Calculated properties

When Cs2Mg2AsSb [No. 99] is calculated with PET-MAD-S 1.6 (machine-learned potential), the C44 is 12.48 GPa, the Poisson's ratio (Voigt–Reuss–Hill average) is 0.201, the aggregate compressional wave velocity V_P is 3.093 km s⁻¹, the S-wave velocity of the polycrystalline material is 1.892 km s⁻¹ and the elastic Debye temperature θ_D is 193.1 K. We ran PET-OMat-S (machine-learned potential) on Hf4CuN2S [No. 187] and found that its C44 is 90.26 GPa, its Poisson's ratio (Voigt–Reuss–Hill average) is 0.282, its aggregate compressional wave velocity V_P is 4.724 km s⁻¹, its S-wave velocity of the polycrystalline material is 2.604 km s⁻¹ and its elastic Debye temperature θ_D is 352.8 K.